[LC-ωPBE-D3(BJ)/SMD//B3LYP-D4] the aqueous cleavage of the Si-O bond of SiF2-O in the ring SiF2O(SiH2O) (a cluster model of strained SiO2) by HF with H3O⁺, 3 further explicit waters, etchant at 1 mol/L, its parts already together, an alternative to the lowest path found, associative path (remark: this method missed its lab check; rough, as a constrained structure stands in for a saddle): Gibbs energy barrier at 25 °C (largest rise from the reactants or any minimum reached first) = 36.1 kJ/mol
[PBE0-D3(BJ)/SMD//B3LYP-D4] the aqueous cleavage of the Si-H bond of Si(OH)-H on an edge of a ten-atom cage cut from silicon and capped with H, as on a (100) face (a cluster model of silicon) by water (helped by NH3), 3 further explicit waters, etchant at 1 mol/L, associative path (remark: this method missed its lab check; rough, as its top isn't a saddle): Gibbs energy barrier at 25 °C (largest rise from the reactants or any minimum reached first) = 71.3 kJ/mol, log10 of the Eyring rate per bond in s⁻¹ (25 °C, 1 mol/L of etchant) = 0.3
[ωB97M-V/C-PCM//B3LYP-D4] aqueous-phase Si–H bond breaking induced by OH⁻ in the SiH(GeH3)(OH)–H cluster representing SiGe, associative attack at 1 molar etchant, with 3 more water molecules included explicitly (remark: this method missed its lab check): Gibbs energy barrier at 25 °C (largest rise from the reactants or any minimum reached first) = 52.0 kJ/mol, log10 of the Eyring rate per bond in s⁻¹ (25 °C, 1 mol/L of etchant) = 3.7
[PBE0-D3(BJ)/SMD//B3LYP-D4] Si-Si bond cleavage by aqueous HF in the Si(OH)3-Si(SiH3)2GeH3 cluster model of SiGe, associative attack at 1 molar etchant, with 3 more water molecules included explicitly (remark: this method missed its lab check): Gibbs energy barrier at 25 °C (largest rise from the reactants or any minimum reached first) = 50.6 kJ/mol, log10 of the Eyring rate per bond in s⁻¹ (25 °C, 1 mol/L of etchant) = 3.9
[ωB97M-V/C-PCM//B3LYP-D4] HF-induced splitting of the Si–N bond in a water-solvated silicon nitride cluster (Si(NH2)2(OH)-NHSiH3), with 4 extra explicit water molecules and 1 M etchant, via an associative route other than the lowest route identified (remark: this method missed its lab check; ωB97M-V's Si-N barriers are far below those from measured etch rates): Gibbs energy barrier at 25 °C (largest rise from the reactants or any minimum reached first) = 63.4 kJ/mol
[ωB97M-V/SMD//B3LYP-D4] aqueous cleavage of the In-O bond of In(OH)2(H2O)-OSn(OH)3 (a cluster model of an oxide of In, Ga, Zn or Sn, such as IGZO or ITO) by HF with H3O⁺, pathway with the new ligand coordinating to the metal first, 3 additional explicit waters, preformed etchant complex at 1 mol/L (remark: this method missed its lab check; the metal has fewer neighbors than in many solids, so may react far more easily than its film; the metal may hold too few waters; ωB97M-V's barriers on metals are below measured ones; forms with a further bridge, which can be much lower, were left out): Gibbs energy barrier at 25 °C (largest rise from the reactants or any minimum reached first) = 47.1 kJ/mol, log10 of the Eyring rate per bond in s⁻¹ (25 °C, 1 mol/L of preassociated etchant) = 4.6
[DLPNO-CCSD(T)/CBS//B3LYP-D4 plus ωB97M-V/SMD solvation] cleavage of the Si–O bond by aqueous OH⁻ in the SiF3-OSi(OH)3 cluster model of SiO2, 1 extra explicit H2O, etchant concentration 1 mol/L, stepwise via adduct (remark: this method missed its lab check; with so few waters the barrier may be far off): Gibbs energy barrier at 25 °C (largest rise from the reactants or any minimum reached first) = 97.7 kJ/mol, log10 of the Eyring rate per bond in s⁻¹ (25 °C, 1 mol/L of etchant) = -4.3
[PBE0-D3(BJ)/SMD//B3LYP-D4] the aqueous cleavage of the In-N bond of In(OH)F(H2O)-NHIn(OH)2(H2O) (a cluster model of InN) by H3PO4, 3 further explicit waters, etchant at 1 mol/L, a path on which the metal first binds the new group (remark: this method missed its lab check; the metal has fewer neighbors than in many solids, so may react far more easily than its film; the metal may hold too few waters; ωB97M-V's barriers on metals are below measured ones; forms with a further bridge, which can be much lower, were left out): Gibbs energy barrier at 25 °C (largest rise from the reactants or any minimum reached first, even off the path) = 74.5 kJ/mol, log10 of the Eyring rate per bond in s⁻¹ (25 °C, 1 mol/L of etchant) = -0.3